Within ωB97M-V/SMD//B3LYP-D4, Si nitride Si-N bond cleavage by F⁻ (Si(NH<sub>2</sub>)F<sub>2</sub>-N(SiH<sub>3</sub>)<sub>2</sub> cluster, water as solvent) (associative attack at 1 molar etchant, with 3 more water molecules included explicitly) (remark: this method missed its lab check) is found to have a ΔE<sub>el</sub>(separated reactants → reactant complex) of -35.4 kJ/mol, an electronic energy ΔE of the first TS (formation of the silicon-fluorine bond) with the isolated reactants as zero of -24.4 kJ/mol, a ΔE<sub>elec</sub> of the first intermediate (adduct) vs. separated reactants of -95.1 kJ/mol, an electronic energy of the second transition state relative to the separated reactants (Si-O forms and 2 H transfers) of -35.7 kJ/mol, an INT2 (adduct) electronic energy relative to infinitely separated reactants of -129.1 kJ/mol and an electronic energy change from the separated reactants to transition state 3 (hydrogen transfer) of -67.7 kJ/mol.

Within ωB97M-V/SMD//B3LYP-D4, the aqueous cleavage of the Si-N bond of SiCl(OH)2-NHSiH3 (a cluster model of nitride with leftover Cl) by water (+3 explicit H2O, pure H2O, associative) (remark: this method missed its lab check) is found to have a ΔE<sub>el</sub>(separated reactants → reactant complex) of -40.7 kJ/mol, an electronic energy ΔE of the first TS (formation of the silicon-oxygen bond) with the isolated reactants as zero of -17.5 kJ/mol, a ΔE<sub>elec</sub> of the first intermediate (adduct) vs. separated reactants of -37.4 kJ/mol, a relative electronic energy of TS2 (H transfer, separated reactants as zero) of -4.2 kJ/mol, an INT2 (adduct) electronic energy relative to infinitely separated reactants of -10.2 kJ/mol and an electronic energy change from the separated reactants to transition state 3 (hydrogen transfer) of -4.6 kJ/mol.